DFT results

InGaZnO4 (amorphous, low density, 5.53 g/cm³), O atom (bonded to 2 In and 1 Zn at 1.91 to 2.19 Å), pristine structure from quench run 6 by LAK on r²SCAN geometries (remark: such values missed their lab check; a learned potential made the glass; the sign means little, as η is near 1) => NQCC C_Q for ¹⁷O 1.96 MHz